Calculated properties

Compound; Symmetry; Case; experimental value; Functional; Result
orthorhombic Be7SiN6; Pmm2; temperature: 300; -; DFT-HSE06; BTE-predicted c-direction phonon thermal conductivity κph at room temperature in HSE06 30.44 W/m-K
KNaAu2O4; C2/m; temperature: 300; -; DFT-HSE06; BTE-predicted c-direction phonon thermal conductivity κph at room temperature in HSE06 2.58 W/m-K
tetragonal CsCuO; I4/mmm; temperature: 300; -; DFT-HSE06; BTE-predicted c-direction phonon thermal conductivity κph at room temperature in HSE06 0.86 W/m-K
aluminium nitride; -; temperature: 300; thermal conductivity = 285 W/(m K) (hexagonal); DFT-HSE06; BTE-predicted c-direction phonon thermal conductivity κph at room temperature in HSE06 311.84 W/m-K
GaAl4P5; Cmc21; temperature: 300, grain: 20; -; DFT-HSE06; BTE-predicted c-direction phonon thermal conductivity κph at room temperature in HSE06 45.37 W/m-K
K2Tl2Al3Si3O12Cl; P23; temperature: 300; -; DFT-HSE06; BTE-predicted c-direction phonon thermal conductivity κph at room temperature in HSE06 1.44 W/m-K
orthorhombic disilicon dinitride oxide; Aea2; temperature: 300; -; DFT-HSE06; BTE-predicted c-direction phonon thermal conductivity κph at room temperature in HSE06 81.95 W/m-K
rhombohedral Si2O3Br2; R3; temperature: 300; -; DFT-HSE06; BTE-predicted c-direction phonon thermal conductivity κph at room temperature in HSE06 0.83 W/m-K
rhombohedral RaPbF6; R-3; temperature: 300; -; DFT-HSE06; BTE-predicted c-direction phonon thermal conductivity κph at room temperature in HSE06 1.09 W/m-K
RbZnIn2P3; P42/mmc; temperature: 300; -; DFT-HSE06; BTE-predicted c-direction phonon thermal conductivity κph at room temperature in HSE06 1.21 W/m-K
tetragonal Ag2CuTaS4; P-42m; temperature: 300; -; DFT-HSE06; BTE-predicted c-direction phonon thermal conductivity κph at room temperature in HSE06 3.54 W/m-K
Ba2GaTaO6; Fm-3m; temperature: 300; -; DFT-HSE06; BTE-predicted c-direction phonon thermal conductivity κph at room temperature in HSE06 7.55 W/m-K
tetragonal CuAlSi2As4; I-4; temperature: 300; -; DFT-HSE06; BTE-predicted c-direction phonon thermal conductivity κph at room temperature in HSE06 26.78 W/m-K
tolovkite (IrSbS); P2_13; temperature: 300; -; DFT-HSE06; BTE-predicted c-direction phonon thermal conductivity κph at room temperature in HSE06 30.51 W/m-K
tetragonal HgGa2SiAs4; I-42m; temperature: 300, grain: 50; -; DFT-HSE06; "BTE-predicted c-direction phonon thermal conductivity κph at room temperature in HSE06 7.50 W/m-K; bulk-normalised phonon thermal conductivity κph/κph,bulk at grain size d = 50 nm and T = 300 K (HSE06) 37 %"
trigonal YZr2Co2NiSb3; P3m1; temperature: 300; -; DFT-HSE06; BTE-predicted c-direction phonon thermal conductivity κph at room temperature in HSE06 11.61 W/m-K
monoclinic sodium cuprate(III); C2/m; temperature: 300; -; DFT-HSE06; BTE-predicted c-direction phonon thermal conductivity κph at room temperature in HSE06 5.03 W/m-K
scheelite strontium tungsten oxide; I4_1/a; temperature: 300; thermal conductivity = 2.948 W/(m K) (scheelite, along c); DFT-HSE06; BTE-predicted c-direction phonon thermal conductivity κph at room temperature in HSE06 2.55 W/m-K
orthorhombic MgAl4SiP6; C222; temperature: 300; -; DFT-HSE06; BTE-predicted c-direction phonon thermal conductivity κph at room temperature in HSE06 51.74 W/m-K
delafossite copper scandium oxide; R-3m; temperature: 300; -; DFT-HSE06; BTE-predicted c-direction phonon thermal conductivity κph at room temperature in HSE06 45.74 W/m-K
MgCoAlO4; P4122; temperature: 300; -; DFT-HSE06; BTE-predicted c-direction phonon thermal conductivity κph at room temperature in HSE06 46.61 W/m-K
triclinic Al2Si2O7; P-1; temperature: 300; -; DFT-HSE06; BTE-predicted c-direction phonon thermal conductivity κph at room temperature in HSE06 25.56 W/m-K
monoclinic LuTe2; C2/m; temperature: 300; -; DFT-HSE06; BTE-predicted c-direction phonon thermal conductivity κph at room temperature in HSE06 3.80 W/m-K
cubic nickel(IV) oxide; Fd-3m; temperature: 300; -; DFT-HSE06; "BTE-predicted c-direction phonon thermal conductivity κph at room temperature in HSE06 100.43 W/m-K; increase in lattice thermal conductivity on isotopic purification at room temperature (HSE06) 10.5 %"